First-principles data

crystal  space group  measured  method  result
ScClF2 (001) surface  Pmmn  -  HSE06, as a correction to r2SCAN+rVV10  ionization energy (HSE06) 9.34 eV; depth of the HSE06 conduction band edge below the vacuum level at the most stable surface 3.47 eV
TiTa2Nb2Ni14Te  I4mm  -  r2SCAN  B0 188 GPa
Na3CuGeSi3  Pmn21  -  r2SCAN  shear modulus 20.5 GPa; E 51.6 GPa
Pb2InTe2Br  Cmcm  -  HSE06  calculated minimum vertical gap between the valence and conduction bands 0.26 eV
orthorhombic palladium monogermanide (001) surface  -  -  r2SCAN  work function φ 4.6 eV
PdSb32O47  P1  -  HSEsol  calculated bandgap 2.2 eV
SrCaN (100) surface  F-43m  -  r2SCAN+rVV10  specific surface energy 0.6 J m⁻²
Ba4Ga2TiTeO12  C2/m  -  r2SCAN  decomposition energy (negative if stable) 31 meV/atom
ScGa3Al2  P4/mmm  -  r2SCAN  B0 82 GPa
PtGa  Pnma  -  r2SCAN  density ρ 13.17 g/cm^3; decomposition energy (negative if stable) -72 meV/atom; cohesive energy Ec 4.97 eV/atom; D(EF) 0.25 per eV per atom
strontium hydrogen phosphate  P212121  SrHPO4 (phase not stated): density 3.544 g/cm³ (288 K)  HSE06  calculated minimum vertical gap between the valence and conduction bands 7.09 eV; density ρ 3.59 g/cm^3; decomposition energy (negative if stable) 33 meV/atom
Pt3Sn2  Cmcm  -  r2SCAN  cell volume per atom 19 Å³/atom